Compound  Space group  Functional  Remark  Energy per atom referenced to the P6222 structure [meV per atom]
TaSi2  No. 191  PW91  doubtful: it includes the strain energy of another functional's geometry  497.9